Task: estimate the Boltzmann equation in PET-MAD, on a structure that the potential relaxed and DFT didn't result for zinc(II) bromide (P3₁21) (temperature: 300).
Answer: mean LTC at 300 K (phonon Boltzmann equation, machine-learned force field) 0.37 W/m·K, lattice contribution to the thermal conductivity at 300 K, maximum over all directions (Boltzmann transport, machine-learnt potential) 0.56 W/m·K, Boltzmann-transport lattice thermal conductivity κ_l along the poorest-conducting direction at 300 K from a machine-learned force field 0.28 W/m·K, ratio of maximum to minimum directional lattice thermal conductivity at 300 K from the Boltzmann transport equation with a machine learning interatomic potential 1.98, MLIP-BTE average κ_lat at 300 K with no isotope scattering 0.38 W/m·K and MLIP-BTE average phonon linewidth normalized by frequency at 300 K 7.2 %

Task: estimate the HSE06 result for As4 In1 Li1 Si2 (I4̄).
Answer: computed bandgap energy 1.73 eV

Q: What does r²SCAN+rVV10 give for the sodium strontium arsenide NaSrAs (P6̄2m)?
A: The lowest optical phonon frequency at Γ is 90 cm-1 and the highest phonon frequency is 221 cm-1.

Q: What does r2SCAN give for CaMgGa (P-62m)?
A: The volume per atom is 24.2 Å^3/atom.

Q: What does r2SCAN give for the cesium fluoride CsF₅ (Imm2)?
A: The crystallographic density D_x is 3.53 g cm⁻³, the energy relative to the most stable decomposition products is 20 meV per atom and the atomization energy per atom is 1.89 eV atom⁻¹.

Q: What does Boltzmann equation in r²SCAN, with Si's mass set to 72.6 give for Pt1 S1 Si1 (Pca2₁) (temperature: 300, mass of: Si, mass: 72.6)?
A: The orientation-averaged phonon thermal conductivity at 300 K from the Boltzmann transport equation using r²SCAN and a modified mass for one element is 25.28 W/m·K, the largest principal value of the r2SCAN BTE lattice thermal conductivity tensor at 300 K with the mass of one element artificially altered is 29.47 W/m·K, the r2SCAN BTE phonon thermal conductivity κ_ph in the direction of poorest heat conduction at 300 K, with one element assigned a different mass is 19.11 W/m·K, the κ_L,max/κ_L,min at 300 K (r²SCAN, BTE, mass of one element modified) is 1.54, the direction-averaged κ_L at 300 K without isotope scattering (r2SCAN phonon BTE, modified atomic mass for one element) is 25.83 W/m·K and the mean phonon Γ/ω at 300 K (r2SCAN BTE, atomic mass of one species altered) is 0.3 %.

Task: estimate the r²SCAN+rVV10 result for the cadmium aluminum bromide CdAlBr₄ (P3̄).
Answer: crystallographic density D_x 4.12 g cm⁻³, energy relative to the most stable decomposition products -7 meV per atom and atomization energy per atom 2.94 eV atom⁻¹

Task: estimate the r2SCAN result for the rhodium telluride Rh₃Te₄ (C2/m).
Answer: crystallographic density D_x 8.75 g cm⁻³, energy relative to the most stable decomposition products -11 meV per atom, atomization energy per atom 4.06 eV atom⁻¹ and N(E_F) 0.41 per eV per atom

Q: What does a learned potential, harmonic, on a structure that the potential relaxed and DFT didn't give for IrSi2 (Fm-3m)?
A: The lowest Γ-point optical phonon frequency from a machine-learned potential (negative if imaginary) is 273 cm-1, the highest zone-centre mode wavenumber from an ML force field neglecting LO/TO splitting is 319 cm-1, the MLIP-predicted frequency of the softest cell-doubling mode (negative for an unstable mode) is 56 cm-1, the most negative phonon frequency (MLIP, 0 if no imaginary modes) is 0 cm-1, the highest phonon wavenumber calculated with a machine-learning force field is 372 cm-1 and the average phonon frequency from a machine-learning interatomic potential is 240 cm-1.

Task: estimate the DD-r²SCANH with spin-orbit coupling result for C3 Hf1 N6 Zn1 (P6̄c2).
Answer: difference between the lowest direct and fundamental band gaps (E_dir − E_g) in DD-r2SCANH 0.09 eV

As measured, Tl3PS4 (Pnma) has a band gap of 2.2 eV (from P K emission and absorption edges, error 0.3 eV, X-ray emission and absorption).
Task: estimate the HSE06 result for thallium tetrathiophosphate (I4̄3m).
Answer: computed bandgap energy 2.66 eV

Q: What does rev-vdW-DF2 give for germanous chloride (Pnma)?
A: The volume per atom is 24.9 Å^3/atom.